Calculated properties

- rutile TiO2, (100) film at +2% biaxial strain, space group Pnn2, the ideal rutile cell's axes: DFT (PBEsol) (remark: not checked against measurements) length of lattice vector a 4.495 Å, length of lattice vector b 4.685 Å, unit-cell edge length c 2.998 Å, volume per formula unit 31.57 Å³
- monoclinic HfO2 (space group No. 14), substitutional C on the O site paired with substitutional C on the O site, charge +1, spin 1/2, on the O site with 3 Hf at a mean 2.08 Å and the O site with 3 Hf at a mean 2.08 Å, about C1 symmetry, nucleus: C with 1 C at 1.30 Å and 3 Hf at 2.29 to 2.62 Å, part of the defect and with the most spin: DD-PBE0 on HSE06 geometries isotropic ¹³C hyperfine coupling constant 0.81 MHz, dipolar part of the ¹³C hyperfine interaction, (A∥ − A_iso)/2 22.2 MHz, spin density integrated over the atom's Voronoi cell 0.271 electrons
- SiF4 on clean NiSi(010) (Pnma setting, b the shortest axis), coverage 0.89 per nm², reacted: split into SiF3 (on Si) and F (on Si), 1 Si-F bond opened: r2SCAN+rVV10 (remark: not checked against measurements; the thin slab distorts; the surface is metastable, as it has a lower form; other products may be lower) reactive adsorption energy from the gas (negative if exothermic) -1.39 eV
- Ge(001)-(2×1) with all other surface sites capped by H, reaction H* + Cl* → HCl(g) (recombinative desorption) at the two atoms of one dimer (Ge-H and Sn-Cl), periodic surface cell, 2.56 nm²: RPBE//r2SCAN+rVV10 (remark: not checked against measurements) reaction energy to the separated products 1.29 eV, ΔEr to the adsorbed product state, prior to desorption 1.33 eV, desorption energy of the gaseous product -0.05 eV
- gaseous WO(NMe2)⁺, singlet, cation of: (dimethylamido)oxotungsten: ωB97M-V//ωB97X-D3(BJ) (remark: a ground state's spin is unsure; spin-contaminated) ΔE_elec(triplet − singlet) 0.00 eV
- a-InGaZnO4 functionalized with OH at 6.9 groups/nm², C atom (bonded to 3 H and N; C-N 1.47 Å; one of 5 alike) of intact adsorbed ZrCp(NMe2)3, adsorbed at an areal density of 0.86/nm²: PBEsol ΔSCF on r2SCAN+rVV10 geometries (remark: not checked against measurements; one small patch, and a learned potential made the glass; the surface is metastable, as it has a lower form; at best metastable, as a reacted form is lower) C 1s binding energy shift with respect to C bound to 3 H and one N in gas-phase CpZr(NMe2)3 -0.50 eV
- amorphous SiO2 with 4.1 OH per nm², reaction [C4H9O3P]H* + MoCl5 → [C4H9O3P]MoCl4* + HCl at a full inhibitor layer of butylphosphonic acid (bound by BuPO3H2 + OH* → PC4H10O3* + H2O; 3.4 per nm²), less one molecule per cell,, 1.45 nm² cell: HSE06-D3(BJ)//r2SCAN+rVV10 (remark: not checked against measurements; a chelated product may be lower; one patch of a glass that a learned potential made; the slab has a lower form) overall reaction energy, separated reactants to separated products -0.20 eV
- bare Mo(110), surface Mo atom (bonded to H and 10 Mo, and to 2 C of the adsorbate; 0.1 Å above the adsorbate-free surface's top heavy atom) beside intact adsorbed acetylacetone (enol), coverage 0.89 per nm²: PBEsol ΔSCF on r2SCAN+rVV10 geometries (remark: its lab check passed, but had no case like this) Mo 3d5/2 core-level binding energy (CLBE, Fermi-level reference, aligned to one measured peak) 227.79 eV, molybdenum 3d5/2 core-electron binding energy shift (ΔCEBE) from the same level in the substrate -0.11 eV
- silicon-rich hydrogenated amorphous silicon nitride (SiN:H) with 13% H (modelled as Si52N56H16), reaction Si-N + NH3 → Si-NH2 + H-N of one molecule with one Si-N bond, at one 1.78 Å bond picked for a low transition state, with the attacked Si bonded to 3 N and 1 Si, and the leaving N to 3 Si at angles of 103° and 113° to the bond: r2SCAN+rVV10 (remark: not checked against measurements; the glass is a bond-switching model) relative energy ΔE of the reactant complex (free gas + empty glass = 0) -0.96 eV
- Pt(111) with a terrace F coverage of 0.9 nm⁻², etch step *PtF + *F → PtF2(g) (the Pt is an adatom, and takes F from the terrace), 1.07 nm^2 surface supercell: rev-vdW-DF2//r2SCAN+rVV10 (remark: not checked against measurements; its electronic state is in doubt; the open-shell product is less sure) overall activation energy with desorption included, taken as the largest climb from any state to a later one 2.66 eV
- TiN(111) terminated by a full O overlayer where the next N plane would sit, with one H per three O, reaction pyridine → C5H4N* + H* (by C-H scission), 0.93 nm² slab cell, gas phase at 10 Pa: transition-state theory on r2SCAN+rVV10 (remark: this method missed its lab check on sticking probabilities; from a constrained structure, not a true saddle; with estimated vibrations) Arrhenius activation energy for reaction from the adsorbed state (250 °C) 3.75 eV, log₁₀ of the Arrhenius prefactor for the surface reaction starting from the adsorbed state, in s⁻¹, at 250 °C 12.3, log10[k(250 °C)/s⁻¹] for the adsorbed precursor state reacting -23.8, log10 of the rate constant of the reverse reaction in s⁻¹ at 250 °C -4.7, log10 of the reactive sticking probability at 250 °C -33.1
- RuAl(110) with 4.0 F per square nanometre adsorbed on its terrace, etch step *AlF + *F → AlF2(g) (the Al is an adatom, and takes F from the terrace), 1.00 nm^2 surface supercell: RPBE//r2SCAN+rVV10 (remark: not checked against measurements; its electronic state is in doubt; r2SCAN+rVV10's magnetism here may be an artefact; the open-shell product is less sure) reaction energy to the separated products 2.13 eV, product desorption energy 2.60 eV